According to LAK on r²SCAN geometries, a Zn atom (neighbours O at 1.82, 1.91, 1.99 and 2.25 Å; nearest metal Zn at 2.88 Å; 2.77 Å from the defect) at interstitial H (charge +1; as a hydroxyl; nearest metals Zn at 2.6 Å, In at 2.7 Å, Zn at 2.8 Å, In at 2.9 Å and In at 3.2 Å) in In-Zn-O in the amorphous phase (In:Zn at. ratio 5:1) (remark: such values missed their lab check; a learned potential made the glass) has a nuclear quadrupole coupling constant C_Q of ⁶⁷Zn of -38.5 MHz and an EFG tensor asymmetry of 0.87.
According to PBEsol on r²SCAN geometries, the recoil ejection of Cl from the surface of H-terminated Si(100)-(2×1) (initially one H per dimer atom) with 1.7 H atoms per nm² replaced by Cl (momentum imparted along the outward normal to the topmost atom, Cl, held to the surface by 1 Cl-Si bond, 1.18 nm² surface cell at 0 K) (remark: the same calculation in r2SCAN missed its lab check on differences between elements' cohesive energies) has an unrelaxed binding energy of Cl (cost of removal as a neutral atom, all atoms fixed) of 4.40 eV.
According to LAK on r²SCAN geometries, an O atom (bonded to 3 In and 1 Ga; 2.89 Å from the defect) at an O vacancy holding one H (charge -1; as H on metal; the missing O was bonded to 2 In, 1 Ga and 1 Zn; nearest metals Ga at 1.8 Å, Zn at 1.9 Å, In at 2.3 Å, In at 3.5 Å and In at 3.6 Å) in amorphous InGaZnO4 quenched at 270 K/ps (remark: such values missed their lab check; a learned potential made the glass; metals trap two of the electrons, and in HSE06 such forms are almost never as stable as charge +1; includes a lasting rearrangement of the glass) has a ¹⁷O quadrupolar coupling constant C_Q of 1.66 MHz.
According to optB88-vdW//r²SCAN+rVV10, the reaction [C2H3O2]* + Hf(NMe2)4 → NMe2* + [C2H3O2]Hf(NMe2)3* (Hf(NMe2)4 = tetrakis(dimethylamido)hafnium) at a full inhibitor layer of acetic acid (bound by AcOH → C2H3O2* + H*; 3.2 per nm²) on clean C54-TiSi2(001) (surface cell area 1.57 nm²) (remark: not checked against measurements; from a constrained structure, not a true saddle; the slab has a lower form) has a transition-state level, with the zero of energy at the separated reactants of -0.52 eV and an activation energy Ea referenced to the adsorbed state of 0.73 eV.
At the r²SCAN+rVV10 level, Hf0.5Zr0.5O2 (polar orthorhombic Pca2₁) doped with Sr on 9.38% of the cation sublattice and charge-balanced by vacancies on 4.69% of O sites (σ = 0, Zr15Hf14Sr3O61 SQS (one configuration), monodomain, direction 1 = longest axis, direction 3 = +P defined from the fluorite structure) (remark: not checked against measurements) shows a piezoelectric constant e33 of -1.26 C/m², a piezoelectric constant e31 of -0.47 C/m², a piezoelectric constant e32 of -1.12 C/m², a piezoelectric constant e15 of 0.23 C/m² and a piezoelectric constant e24 of 0.65 C/m².
At the r²SCAN ΔSCF level, the complex formed by N on the Se site and N on the Se site in 2H-tungsten diselenide (2H polytype, at the measured lattice, charge 0, atom: N with 3 W at 2.00 to 2.02 Å, part of the defect) (remark: such values missed their lab check) shows a N 1s XPS chemical shift vs. N on the Se site (q = -1) of 0.61 eV, a N 1s initial-state CLS vs. N_Se (q = -1) of 0.81 eV and a core-hole screening contribution to the N 1s binding-energy shift with respect to substitutional N_Se with charge -1 of -0.20 eV.
At the r²SCAN+rVV10//rev-vdW-DF2 level, SiBr3Cl* on Si-terminated TiSi(210) (cell axes b < c < a) (remark: the same calculation in rev-vdW-DF2 missed its lab check) shows an adsorption energy E_ads (negative = bound) of -0.74 eV and a ΔE_form (ref. HCl(g), SiH4(g), HBr(g), H2(g)) of -3.92 eV.
According to DFT-HSE06, a Ru interstitial defect in ordered InAs0.25P0.75 in P-43m, cubic (atomically ordered alloy) (remark: a lower state may be missing; this method missed its lab check) has a q_min (lowest stable charge state) of 0.00 e.
According to DFT (LDA), Y-doped wurtzite Al0.67Sc0.33N with Y on 8.33% of cation sites ((0001) film, εxx = εyy = +1%, single SQS cell (Al28Sc16Y4N48), single ferroelectric domain) (remark: not checked against measurements) has an elastic stiffness coefficient c11 (Voigt notation) of 274 GPa, an elastic stiffness coefficient c12 (Voigt notation) of 156 GPa, an elastic stiffness coefficient c13 (Voigt notation) of 139 GPa, an elastic stiffness coefficient c33 (Voigt notation) of 154 GPa and an elastic stiffness coefficient c44 (Voigt notation) of 105 GPa.
At the rev-vdW-DF2 level, isomerization of the cyclic adsorbate cyclo[CCCH(O)CCHCH]* to ring-opened CCHCHCCCHO* on Mo(111) (remark: not checked against measurements) shows a surface reaction energy ΔE, each adsorbate in its own cell of -1.30 eV.
At the DFT-r2SCAN level, an O atom (bonded to 1 In, 1 Ga and 1 Zn; 2.59 Å from the defect) at interstitial H (charge -1; as H on metal; nearest metals Ga at 1.8 Å, In at 2.0 Å, Zn at 2.5 Å, In at 3.1 Å and Ga at 3.2 Å) in amorphous indium gallium zinc oxide with an atomic ratio of In:Ga:Zn = 2:1:1 (remark: not checked against measurements; a learned potential made the glass; usually not the lowest form at this charge; without the cell's charged background, about 0.2 eV higher per unit of positive charge; with the core hole its sign may differ) shows an initial-state O 1s core-level binding energy shift relative to the O average in the defect-free film of -0.25 eV and an initial-state contribution to the O 1s binding energy shift, referenced to the same atom with no defect present of -0.31 eV.
According to r²SCAN+rVV10, a neutral C atom on Si's site in clean Si(001)-2×1, calculated in a cell of four dimers (cell area 1.18 nm²) has a mean length of the C atom's bonds to the host (in the sixth atomic layer) of 2.00 Å and a mean length of the C atom's bonds to the host (in the ninth atomic layer) of 2.01 Å.